DFT results

DFT (LDA) run on melanothallite (Cu₂OCl₂) finished: DOS near E_F (about ±0.4 eV) = 0.698 states/eV per atom
PET-OMat-S (machine-learned potential) run on tetragonal Ga₄Cu₃La₂Ge (P4̄m2), neutral Ge-on-Cu antisite (Ge_Cu) (4-fold site), 40-atom cell, from the pure elements finished: formation energy E_f = -0.14 eV
SevenNet-l3i5 (machine-learned potential) run on tetragonal InIr₂Ti (P4/mmm), neutral vacant Ti site (Va_Ti), 32-atom cell, from the pure elements finished: formation energy E_f = 3.45 eV
r2SCAN+SOC run on monoclinic Sn₆CuAu₃Pd₂ (C2/m) finished: DOS near E_F (about ±0.4 eV) = 0.339 states/eV per atom
r2SCAN+D3(BJ)-ATM run on BSF (P21/m), Se substituting for S, 1 in 16 (remark: doubtful: the cell isn't fully relaxed) finished: ΔE_sub = 0.69 eV
DFT-PBEsol run on rhombohedral RuZn₃CaO₆ (R3̄c) finished: net magnetic moment μ = 0.18 μ_B/atom
PET-OMAD-S (machine-learned potential) run on tetragonal Ti₄Sc₄Si₃Ge (I4mm) finished: V/N = 17.7 Å³ per atom
vdW-DF-cx run on cubic CuIrHfSc (F4̄3m), (1 1 0)-oriented surface, 11.4 Å film (remark: doubtful: it includes the strain energy of another functional's geometry) finished: E_surf = 1.99 J m-2
MVS run on MgSn3O4 (C2/m), sheet, 1 layer finished: calculated VBM–CBM gap = 2.79 eV
DFT-r2SCAN run on A15 niobium-germanium, Ta at the Nb position (Ta_Nb), 1 in 24 finished: ΔE_sub = 0.17 eV
DFT-HSE06 run on monoclinic SnGe₇Se₈ (Pm), Bi at the Ge position (Bi_Ge) (site 5 of 7), 1 in 14 finished: calculated largest energy gap near the Fermi level = 0.917 eV, calculated gap between the highest occupied and lowest unoccupied levels = 0.000 eV
SevenNet-l3i5 (machine-learned potential) run on cubic Np₄S₃O (Pm3̄m) finished: compression modulus = 95 GPa